DFT results

ferroelectric orthorhombic HfO$_2$, Ti$_{Hf}$–Y$_{Hf}$ center, charge 0, spin 1/2, about C1 symmetry, nucleus: Hf with 7 O at 2.08 to 2.20 Å, 2.13 Å from the atom with the most spin by HSE06 (remark: hardly checked against measurements for such a metal; a lower, rearranged state exists; the electron may be partly the host's own; the isotropic part lacks core polarization) -> isotropic hyperfine coupling constant of ¹⁷⁷Hf -16.9 MHz, ¹⁷⁷Hf anisotropic hyperfine parameter b (A∥ = a + 2b) -0.53 MHz